Computed values

LAK on r2SCAN geometries run on non-crystalline In-Ga oxide of metal composition In:Ga = 1:5, O atom (neighbours Ga at 1.93 Å (which has 4 O), Ga at 1.99 Å (4 O), In at 2.19 Å (5 O), In at 2.36 Å (6 O); 2.33 Å from the defect) at an O vacancy holding one H (charge +1; as H on metal; the missing O was bonded to 1 In and 2 Ga; nearest metals Ga at 1.9 Å, Ga at 2.1 Å, In at 2.2 Å, Ga at 3.6 Å and Ga at 3.6 Å) (remark: such values missed their lab check; a learned potential made the glass) finished: ¹⁷O C_Q = 3.21 MHz, electric field gradient asymmetry parameter = 0.57
r2SCAN with semicore states run on amorphous mixed oxide of indium, gallium and zinc in the atomic proportions 2:3:1, O atom (bonded to 2 Ga and 1 Zn at 1.88 to 1.98 Å), defect-free quenched configuration #8 (remark: such values missed their lab check; a learned potential made the glass) finished: ¹⁷O C_Q = 5.26 MHz
LAK on r2SCAN geometries run on amorphous Ga-Zn oxide (Ga:Zn = 5:1), O atom (bonded to 4 Ga; 2.66 Å from the defect) at interstitial H (charge -1; as H on metal; nearest metals Ga at 1.7 Å, Ga at 1.9 Å, Ga at 2.7 Å, Ga at 3.3 Å and Ga at 3.4 Å) (remark: such values missed their lab check; a learned potential made the glass; usually not the lowest form at this charge) finished: ¹⁷O C_Q = -2.65 MHz
HSE06 on r2SCAN geometries run on non-crystalline Ga-Zn oxide of metal composition Ga:Zn = 2:1, O atom (bonded to 2 Ga and 1 Zn; 3.16 Å from the defect) at an O vacancy (charge +2; the missing O was bonded to 2 Ga and 1 Zn; nearest metals Ga at 2.0 Å, Ga at 2.4 Å, Zn at 2.9 Å, Ga at 3.0 Å and Zn at 3.7 Å) (remark: such values missed their lab check; a learned potential made the glass; includes a lasting rearrangement of the glass) finished: ¹⁷O C_Q = 5.95 MHz
LAK on r2SCAN geometries run on amorphous In-Zn oxide (In:Zn = 1:5), O atom (bonded to 2 In and 3 Zn; 3.92 Å from the defect) at interstitial H (charge +1; as a hydroxyl; nearest metals Zn at 2.3 Å, Zn at 2.4 Å, In at 2.5 Å, In at 2.7 Å and Zn at 2.9 Å) (remark: such values missed their lab check; a learned potential made the glass; the sign means little, as η is near 1) finished: ¹⁷O C_Q = -0.93 MHz
HSE06 on r2SCAN geometries run on amorphous mixed oxide of indium, gallium and zinc in the atomic proportions 3:2:1, O atom (bonded to 3 In and 1 Ga; 2.40 Å from the defect) at an O vacancy (charge +2; the missing O was bonded to 2 In, 1 Ga and 1 Zn; nearest metals In at 2.3 Å, In at 2.3 Å, Ga at 2.3 Å, Zn at 2.4 Å and Ga at 3.6 Å) (remark: such values missed their lab check; a learned potential made the glass; includes a lasting rearrangement of the glass; the sign means little, as η is near 1) finished: ¹⁷O C_Q = 2.71 MHz
LAK on r2SCAN geometries run on non-crystalline In-Ga oxide of metal composition In:Ga = 2:1, O atom (bonded to 3 In; 2.77 Å from the defect) at an O vacancy with one H 4.3 Å away (charge -1; as H on metal; the missing O was bonded to 2 In and 1 Ga; the metals nearest to the vacant site are In at 1.8 Å, In at 2.0 Å, In at 2.2 Å, In at 2.3 Å and In at 3.8 Å) (remark: such values missed their lab check; a learned potential made the glass; it may ionize in a larger cell; metals trap two of the electrons, and in HSE06 such forms are almost never as stable as charge +1) finished: ¹⁷O C_Q = 4.65 MHz
r2SCAN with semicore states run on amorphous In-Ga oxide (In:Ga = 1:2), O atom (bonded to 1 In and 2 Ga at 1.94 to 2.19 Å), defect-free, quenched sample 3 (remark: such values missed their lab check; a learned potential made the glass) finished: ¹⁷O C_Q = 2.99 MHz
LAK on r2SCAN geometries run on amorphous In-Zn oxide (In:Zn = 1:3), O atom (bonded to 1 In and 2 Zn; 1.56 Å from the defect) at interstitial H (charge +1; as a hydroxyl; nearest metals Zn at 2.3 Å, Zn at 2.4 Å, In at 2.6 Å, In at 2.8 Å and In at 2.9 Å) (remark: such values missed their lab check; a learned potential made the glass) finished: ¹⁷O C_Q = -2.96 MHz
r2SCAN run on amorphous InGaZnO4 generated with a cooling rate of 3 K/ps, O atom (bonded to 1 In, 1 Ga and 1 Zn; 2.87 Å from the defect) at an O vacancy holding one H (charge -1; as H on metal; the missing O was bonded to 2 In and 1 Zn; nearest metals In at 1.8 Å, In at 1.9 Å, Zn at 2.2 Å, Ga at 3.3 Å and Zn at 3.5 Å) (remark: such values missed their lab check; a learned potential made the glass; it may ionize in a larger cell; metals trap two of the electrons, and in HSE06 such forms are almost never as stable as charge +1) finished: ¹⁷O C_Q = 4.89 MHz, electric field gradient asymmetry parameter = 0.56
HSE06 on r2SCAN geometries run on amorphous mixed oxide of indium, gallium and zinc in the atomic proportions 1:4:1, O atom (bonded to 1 In, 1 Ga and 1 Zn; 3.61 Å from the defect) at interstitial H (charge +1; as a hydroxyl; nearest metals Ga at 2.2 Å, Zn at 2.4 Å, Ga at 2.7 Å, In at 2.8 Å and In at 2.9 Å) (remark: such values missed their lab check; a learned potential made the glass) finished: ¹⁷O C_Q = 5.21 MHz
r2SCAN run on amorphous mixed oxide of indium, gallium and zinc in the atomic proportions 1:1:4, O atom (of a hydroxyl; neighbours Ga at 1.87 Å (which has 4 O), Zn at 2.10 Å (4 O), Zn at 2.25 Å (4 O); H at 0.986 Å; 0.99 Å from the defect) at interstitial H (charge -1; as a hydroxyl; nearest metals Ga at 2.4 Å, Ga at 2.6 Å, Ga at 2.6 Å, Zn at 2.7 Å and Zn at 2.8 Å) (remark: such values missed their lab check; a learned potential made the glass; it may ionize in a larger cell; metals trap two of the electrons, and in HSE06 such forms are almost never as stable as charge +1; includes a lasting rearrangement of the glass) finished: ¹⁷O C_Q = 5.39 MHz, electric field gradient asymmetry parameter = 0.80